Calculated properties

[ωB97M-V without VV10//ωB97X-D3(BJ)] gaseous BrCl, name: bromine monochloride: dipole moment = 0.53 D
[ωB97M-V without VV10//ωB97X-D3(BJ)] gaseous Hf(OMe)4(PH3), name: tetramethoxo(phosphine)hafnium: dipole moment = 1.90 D
[ωB97M-V without VV10//ωB97X-D3(BJ)] gaseous RuH2(CO)4, name: tetracarbonyldihydridoruthenium: dipole moment = 1.06 D
[ωB97M-V without VV10//ωB97X-D3(BJ)] gaseous HNSi, name: iminosilylene: dipole moment = 0.56 D, mean static electronic polarizability = 5.45 Å³
[PBE0-D3(BJ)] gaseous SiCl2(NCMe), NCMe: acetonitrile: dipole moment = 8.78 D, HOMO energy = -6.18 eV, calculated HOMO-LUMO gap = 4.87 eV, zero-point energy = 131.2 kJ/mol, standard entropy at 298 K = 390 J/(mol K), harmonic wavenumber of the strongest infrared band = 462 cm-1
[scalar-relativistic r²SCAN] single gas-phase pair of neutral Zn and Ag atoms, lowest electronic state found, positive when Ag carries the partial positive charge: dipole moment (2.2 Å apart) = -0.36 D, dipole moment (2.4 Å apart) = -0.41 D
[PBE0-D3(BJ)] gaseous ScCp2(NEtMe): dipole moment = 0.53 D, HOMO energy = -5.53 eV, calculated HOMO-LUMO gap = 4.31 eV, zero-point energy = 732.8 kJ/mol, standard entropy at 298 K = 517 J/(mol K), harmonic wavenumber of the strongest infrared band = 804 cm-1
[scalar-relativistic r²SCAN] single gas-phase pair of neutral He and Sr atoms, lowest electronic state found, positive when Sr carries the partial positive charge: dipole moment (3.5 Å apart) = -0.83 D, dipole moment (3.75 Å apart) = -0.59 D
[ωB97M-V without VV10//ωB97X-D3(BJ)] gaseous GaMe(OSiH3), name: methyl(siloxo)gallium: dipole moment = 2.10 D
[ωB97M-V without VV10//ωB97X-D3(BJ)] gaseous YH, name: yttrium monohydride: dipole moment = 1.94 D
[PBE0-D3(BJ)] gaseous Zr(NHtBu)(NMe2)3: dipole moment = 0.34 D, HOMO energy = -5.68 eV, calculated HOMO-LUMO gap = 5.35 eV, zero-point energy = 999.5 kJ/mol, standard entropy at 298 K = 669 J/(mol K), harmonic wavenumber of the strongest infrared band = 2958 cm-1
[scalar-relativistic r²SCAN] single gas-phase pair of neutral Ru and Te atoms, lowest electronic state found, positive when Te carries the partial positive charge: dipole moment (1.4 Å apart) = 0.87 D, dipole moment (1.5 Å apart) = 0.42 D, dipole moment (1.6 Å apart) = 0.16 D, dipole moment (1.8 Å apart) = -0.89 D, dipole moment (2 Å apart) = -2.17 D, dipole moment (2.2 Å apart) = -2.78 D
[PBE0-D3(BJ)] gaseous GaH3(NMe3): dipole moment = 4.59 D, HOMO energy = -7.45 eV, calculated HOMO-LUMO gap = 7.03 eV, zero-point energy = 377.9 kJ/mol, standard entropy at 298 K = 356 J/(mol K), harmonic wavenumber of the strongest infrared band = 1904 cm-1
[ωB97X-D3(BJ)] gaseous Rh(SiH2Cl)(CO)2: dipole moment = 0.67 D
[scalar-relativistic r²SCAN] single gas-phase pair of neutral I and Re atoms, lowest electronic state found, positive when Re carries the partial positive charge: dipole moment (0.4 Å apart) = 1.34 D, dipole moment (0.45 Å apart) = 2.20 D, dipole moment (0.5 Å apart) = 3.77 D, dipole moment (0.6 Å apart) = -0.92 D, dipole moment (0.7 Å apart) = -5.05 D, dipole moment (0.8 Å apart) = -4.65 D
[scalar-relativistic r²SCAN] an isolated pair of neutral He and Os atoms, lowest electronic state found, positive if the Os end is positive: dipole moment (1.4 Å apart) = -0.65 D, dipole moment (1.5 Å apart) = -1.04 D, dipole moment (1.6 Å apart) = -1.39 D, dipole moment (1.8 Å apart) = -1.75 D, dipole moment (2 Å apart) = -1.37 D, dipole moment (2.2 Å apart) = -1.03 D
[scalar-relativistic r²SCAN] single gas-phase pair of neutral Si and Ar atoms, lowest electronic state found, positive when Ar carries the partial positive charge: dipole moment (0.45 Å apart) = 1.03 D, dipole moment (0.5 Å apart) = 1.08 D, dipole moment (0.6 Å apart) = 1.43 D, dipole moment (0.7 Å apart) = 1.88 D, dipole moment (0.8 Å apart) = 2.00 D, dipole moment (0.9 Å apart) = 4.70 D
[PBE0-D3(BJ)] gaseous CH3NHCH2CH2N(CH3)CH3: dipole moment = 0.42 D, HOMO energy = -6.19 eV, calculated HOMO-LUMO gap = 6.02 eV, zero-point energy = 511.8 kJ/mol, standard entropy at 298 K = 390 J/(mol K)
[scalar-relativistic r²SCAN] single gas-phase pair of neutral Ag and Re atoms, lowest electronic state found, positive when Re carries the partial positive charge: dipole moment (1.5 Å apart) = 1.10 D, dipole moment (1.6 Å apart) = 0.76 D, dipole moment (1.8 Å apart) = 0.31 D, dipole moment (2 Å apart) = 0.73 D, dipole moment (2.2 Å apart) = 1.05 D, dipole moment (2.4 Å apart) = 1.30 D
[ωB97M-V without VV10//ωB97X-D3(BJ)] gaseous AsH2(NHMe), name: (methylamino)arsine: dipole moment = 1.03 D
[rev-vdW-DF2] gaseous C8H24O12Si8 (SMILES C[Si]12O[Si]3(C)O[Si]4(C)O[Si](C)(O1)O[Si]1(C)O[Si](C)(O2)O[Si](C)(O3)O[Si](C)(O4)O1), from the crystal with space group R-3, 1 formula unit per primitive cell: dipole moment = 0.00 D, mean Si-O bond length = 1.639 Å, mean Si-C bond length = 1.846 Å
[ωB97X-D3(BJ)] gaseous Pt(CH2CHCH2)2: dipole moment = 0.32 D
[scalar-relativistic r²SCAN] single gas-phase pair of neutral Ti and Tc atoms, lowest electronic state found, positive when Tc carries the partial positive charge: dipole moment (0.6 Å apart) = -2.54 D, dipole moment (0.7 Å apart) = -1.39 D, dipole moment (0.8 Å apart) = -0.80 D, dipole moment (0.9 Å apart) = -1.31 D, dipole moment (1 Å apart) = -2.20 D, dipole moment (1.1 Å apart) = -2.87 D
[rev-vdW-DF2] gaseous MoOF4, from the crystal with space group P21/c, 8 formula units per primitive cell: dipole moment = 0.02 D, lowest harmonic wavenumber = 89 cm-1
[ωB97M-V without VV10//ωB97X-D3(BJ)] gaseous Sb(NH2)3, name: triamidoantimony: dipole moment = 0.87 D
[PBE0-D3(BJ)] gaseous GaCl2(hfac), hfac: hexafluoroacetylacetonato: dipole moment = 2.99 D, HOMO energy = -8.95 eV, calculated HOMO-LUMO gap = 5.13 eV, zero-point energy = 185.5 kJ/mol, standard entropy at 298 K = 545 J/(mol K), harmonic wavenumber of the strongest infrared band = 1251 cm-1
[ωB97M-V without VV10//ωB97X-D3(BJ)] gaseous Hf(NH2)(NMe2)3, name: amidotris(dimethylamido)hafnium: dipole moment = 0.44 D
[PBE0-D3(BJ)] gaseous Zr(OMe)4(PH3): dipole moment = 1.58 D, HOMO energy = -7.28 eV, calculated HOMO-LUMO gap = 6.88 eV, zero-point energy = 499.7 kJ/mol, standard entropy at 298 K = 626 J/(mol K), harmonic wavenumber of the strongest infrared band = 1209 cm-1
[ωB97M-V without VV10//ωB97X-D3(BJ)] gaseous RhBr, name: rhodium monobromide: dipole moment = 5.43 D
[ωB97M-V without VV10//ωB97X-D3(BJ)] gaseous PdBr, name: palladium monobromide: dipole moment = 5.02 D
[scalar-relativistic r²SCAN] an isolated pair of neutral Be and Ne atoms, lowest electronic state found, positive if the Ne end is positive: dipole moment (2 Å apart) = 1.85 D, dipole moment (2.2 Å apart) = 1.30 D, dipole moment (2.4 Å apart) = 0.88 D, dipole moment (2.6 Å apart) = 0.58 D, dipole moment (2.8 Å apart) = 0.38 D, dipole moment (3 Å apart) = 0.24 D
[ωB97X-D3(BJ)] gaseous BCl2OCHO: dipole moment = 2.14 D